Computed values

- Mo₂Ag₆O₇IF₃ (P3m1): DD-r2SCANH with spin-orbit coupling excess of the least direct gap over the band gap by DD-r2SCANH 0.40 eV
- SrZnC₂O₆ (P4̄n2): DD-r2SCANH with spin-orbit coupling excess of the least direct gap over the band gap by DD-r2SCANH 0.00 eV